Calculated properties

Compound; Space group; Case; Functional; Remark; Result
Y8Ti; -; film with its surfaces parallel to the (100) planes, ~10 Å slab cut parallel to the {110} planes of the cubic parent structure; DFT-PBEsol; -; average DOS within approximately ±0.2 eV of the Fermi level 1.746 states/eV per atom
Ti4CrPd3 (110); P4/mmm; 8.3 Å thick layer; DFT-PBEsol; -; "average DOS within approximately ±0.2 eV of the Fermi level 1.301 states/eV per atom; spin polarization near the Fermi level -10.04 %; maximum atom-resolved spin moment 1.149 μB"
InSn5 (010); Cmmm; 21.6 Å thick layer; DFT-PBEsol; doubtful; average DOS within approximately ±0.2 eV of the Fermi level 0.548 states/eV per atom
Y3PdCu2 (110); P4/mmm; 9.7 Å thick layer; r2SCAN+SOC; -; average DOS within approximately ±0.2 eV of the Fermi level 0.807 states/eV per atom